Computed values

[GGA-PBE] Ni7Sn4 (space group P-6m2, No. 187): density of states within about 0.4 eV of the Fermi level = 0.596 states/eV per atom
[r²SCAN] MoSiC2 (space group P3m1, No. 156): volume = 11.6 Å³ per atom
[GGA-PBEsol] CoTiO3 (space group R-3, No. 148): lattice constant a = 4.996 Å, lattice constant c = 13.82 Å, density = 5.161 g/cm³, mean distance to the nearest neighbour = 1.908 Å, mean distance from Ti to its 6 nearest neighbours = 1.981 Å; vs measured: a = 5.065, c = 13.92 Å (ilmenite), density = 4.986 g/cm³ (ilmenite type, 298 K, X-ray diffraction)
[PW91] HfWC (space group P3m1, No. 156) (remark: doubtful: it includes the strain energy of another functional's geometry): formation energy = -0.46 eV per atom
[GGA-PBEsol] CdAs (space group Pbca, No. 61), (010) slab, t_film = 3.9 Å: electron affinity = 3.78 eV
[GGA-PBE] SrCaPb2Ti4O12 (space group I4/mmm): volume = 12.2 Å³ per atom
[HSE] KTiSe2 (space group R3m, No. 160), (11-20) slab, t_film = 7.5 Å: largest spin moment on one atom = 1.184 μB
[GGA-PBEsol] InGaTe5 (space group I-4) (remark: doubtful): electron effective mass = 0.17 electron masses